{"formula": "trigonal SnCaTeO6", "sg": "P312", "xc": "DFT-PBEsol", "mean atomic volume [A^3/atom]": 13.5}
{"formula": "tetragonal intermetallic Sc5Ag4Al", "sg": "P4/mmm", "case": "(100) biaxial strain, ε = +1.5%", "xc": "DFT-HSE06", "calculated electronic band gap [eV]": 0.00}
{"formula": "rhombohedral Ga2Se2S", "sg": "R3m", "xc": "vdW-DF-cx", "mean atomic volume [A^3/atom]": 22.6}
{"formula": "orthorhombic intermetallic Zn2GaMg", "sg": "Pmma", "xc": "HSE12s+SOC", "density of states N(E) averaged over approximately E_F ± 0.2 eV [states/eV per atom]": 0.272}
{"formula": "orthorhombic intermetallic Ta5Nb5Mn2", "sg": "Pmm2", "case": "Pmm2 ordered phase, 52% dissimilar pairs", "xc": "DFT-r2SCAN", "heat of formation [eV per atom]": 0.06}
{"formula": "monoclinic Sc4As2Se3", "sg": "C2/m", "case": "+3% uniaxial deformation along [010]", "xc": "MS2", "calculated minimum direct band gap [eV]": 0.763}
{"formula": "monoclinic C2H6Zn", "sg": "P2_1/c", "case": "under 6 GPa pressure", "xc": "DFT (LDA)", "calculated minimum direct band gap [eV]": 4.302}
{"formula": "monoclinic PtSe2O8", "sg": "C2/m", "case": "with the lattice vectors of PtS2O8", "xc": "rev-vdW-DF2", "Voigt–Reuss–Hill shear modulus [GPa]": 13.25, "polycrystalline Young's modulus (Hill) [GPa]": 35.27, "polycrystalline Poisson's ratio ν (Hill average)": 0.331}
{"formula": "tetragonal intermetallic NbCu2", "sg": "I4/mmm", "xc": "DFT-r2SCAN", "heat of formation [eV per atom]": 0.07}
{"formula": "orthorhombic Sc3Mn2PtGe3 (scandium manganese platinum germanide)", "sg": "Amm2", "case": "AFM, alternating (010) planes", "xc": "DFT-r2SCAN", "total magnetic moment per atom [μB per atom]": 0.00}
{"formula": "C16H11ClO", "sg": "P1", "case": "+1% biaxial strain in the (001) plane", "xc": "HSE06+BSE", "binding energy of the lowest Q = 0 exciton [eV]": 1.917, "lowest dipole-allowed exciton energy [eV]": 2.283}
{"formula": "tetragonal Hf2Ni2AlAs (hafnium nickel aluminum arsenide)", "sg": "I-42d", "case": "+2% uniaxial deformation along [001]", "xc": "DD-r2SCANH", "calculated minimum direct band gap [eV]": 0.828}
{"formula": "monoclinic PdGa2F8 (palladium gallium fluoride)", "sg": "C2/m", "case": "under 1 GPa pressure", "xc": "r2SCAN+rVV10", "mean atomic volume [A^3/atom]": 11.3}
{"formula": "tetragonal intermetallic Ti3NbCu2", "sg": "P4/mmm", "case": "(100) biaxial strain, ε = +1.2%", "xc": "DFT-PBEsol", "c lattice constant [Å]": 9.078, "D_calc [g cm⁻³]": 6.755, "mean nearest-neighbour distance [Å]": 2.672, "shortest Ti nearest-neighbour distance [Å]": 2.643, "distance from titanium to the furthest atom in its first coordination sphere [Å]": 3.197, "lattice strain perpendicular to the (100) planes [%]": -2.475}
{"formula": "rhombohedral Y3MoO6 (yttrium molybdenum oxide)", "sg": "R-3", "case": "biaxially strained by +3% in the (10-10) plane, cell otherwise fixed", "xc": "DFT-r2SCAN", "remark": "doubtful: a missing or small moment may come from starting with too little spin, or none", "elastic strain energy [meV atom⁻¹]": 16.48, "mean in-plane normal stress in the tension-positive convention [GPa]": 6.811}
{"formula": "cubic intermetallic MgTaIr2", "sg": "Fm-3m", "xc": "PET-OMat-S (machine-learned potential)", "mean atomic volume [A^3/atom]": 15.8}